DFT results

* AgPdF6 (space group P-1): DFT-r2SCAN occupation n_4d per Ag atom 9.3, DOS-weighted average of E − E_VBM over occupied Ag 4d states -2.42 eV, occupation n_4d per Pd atom 7.5, DOS-weighted average of E − E_VBM over occupied Pd 4d states -3.78 eV, occupation n_2p per F atom 5.5, DOS-weighted average of E − E_VBM over occupied F 2p states -3.28 eV
* CaHf2TiN4 (space group No. 74): DFT-r2SCAN N(EF) 0.29 per eV per atom
* Ca2AcBiO6 (space group No. 146): r²SCAN shifted to the HSE06 gap long-wavelength refractive index 1.99, ε∞ 3.95, n at 589 nm 2.05, long-wavelength Δn 0.038, optical anisotropy Δn (589 nm) 0.043, νd 19
* Sr4BiAsN (space group No. 63): r²SCAN+rVV10 V/N 29.9 Å³/atom
* La2CuIn7 (space group P4mm): DFT-r2SCAN reflectivity at 450 nm 64 %, reflectivity at 550 nm 62 %, reflectivity at 633 nm 62 %, reflectivity at 650 nm 62 %
* Na3Ba2PaS6 (space group C2/m): r²SCAN+rVV10 DOS-weighted average of E − E_VBM over occupied S 3p states -1.18 eV
* La6Ir3Sb (space group No. 11): DFT-r2SCAN La 5d contribution to N(EF) in states per eV per La atom 0.68, La 4f contribution to N(EF) in states per eV per La atom 0.059, Ir 5d contribution to N(EF) in states per eV per Ir atom 0.11, Sb 5s contribution to N(EF) in states per eV per Sb atom 0.010, Sb 5p contribution to N(EF) in states per eV per Sb atom 0.17
* Ba2MgZn (space group No. 123): DFT-r2SCAN unscreened Drude plasma energy 3.83 eV, smallest principal value of unscreened ħω_p 3.23 eV, lowest plasmon excitation energy 7.91 eV, quasi-static Q_LSPR (−ε1/ε2) at 633 nm 0.05, solar absorptance at zero transmittance 39 %, daylight transmission at 10 nm thickness 33 %
* CdRhIO6 (space group No. 163): DFT-r2SCAN occupation n_2p per O atom 4.9, DOS-weighted average of E − E_VBM over occupied O 2p states -3.91 eV
* YHAt2 (space group No. 194): DFT-r2SCAN Eg (r2SCAN, no SOC) 2.78 eV
* RbLi2YCl6 (space group No. 148): r²SCAN+rVV10 electron DOS mass mde 8.5 m₀, CB effective density of states at 300 K 6.3e+20 cm⁻³, energy difference between the first and second conduction bands 0.01 eV, mh* 4.1 m₀, mdh* 8.7 m₀, effective valence band density of states (300 K) 6.4e+20 cm⁻³
* BaRu4Si4 (space group No. 86): DFT-r2SCAN occupation n_5p per Ba atom 5.9, occupied Ba 5p band centre relative to EF -13.46 eV, occupation n_4d per Ru atom 7.6, occupied Ru 4d band centre relative to EF -2.87 eV, occupation n_3p per Si atom 2.7, occupied Si 3p band centre relative to EF -4.15 eV
* Ni5Zn3 (space group No. 65): DFT-r2SCAN bulk modulus B0 180 GPa
* Li2CaLuF8 (space group No. 82): DFT-HSE06 calculated band gap in one spin channel 10.61 eV
* PbTiF6 (space group R-3m): DFT-r2SCAN electron DOS mass mde 12 m₀, CB effective density of states at 300 K 1.1e+21 cm⁻³, energy difference between the first and second conduction bands 0.00 eV, mh* 2.3 m₀, mdh* 5.4 m₀, effective valence band density of states (300 K) 3.1e+20 cm⁻³
* BaSrPd10 (space group No. 47): DFT-r2SCAN formation energy from the elements -0.37 eV atom⁻¹